Computed values

compound; system; functional; remark; result
O vacancy with added S near the amorphous SiO2/amorphous InGaZnO4 interface; distance from interface 1 into the amorphous InGaZnO4: 0.8 Å; hybrid DFT (HSE06); "one site in one model; a metastable level; the glass itself may hold the carrier; this method missed its lab check"; "transition level above valence band of amorphous InGaZnO4 (+3/+2) 1.64 eV; transition level above valence band of amorphous InGaZnO4 (+2/+1) 2.28 eV"
oxygen vacancy near the a-Al2O3/a-InGaZnO4 interface; distance from interface 1 into the amorphous InGaZnO4: 2.4 Å; hybrid DFT (HSE06); "one site in one model; one charge is only metastable; the glass itself may hold the carrier; a nearby site is lower; a lower state of another sort isn't counted; a lower structure may be missing; this method missed its lab check"; "transition level above valence band of amorphous InGaZnO4 (+2/+1) 2.96 eV; transition level above valence band of amorphous InGaZnO4 (+2/0) 2.66 eV"